{"compound": "zinc-blende-structure ZnS(110), clean", "system": "etch step CHF3(g) → CHF2 (on 1 S) + F (on 1 Zn) (CHF3 breaking its C-F bond), 1.22 nm² supercell", "method": "r2SCAN+rVV10", "F-C separation at the saddle point (bond broken in the reaction) [Å]": 2.03, "lower bound on the imaginary-mode wavenumber of the transition state [cm-1]": 448}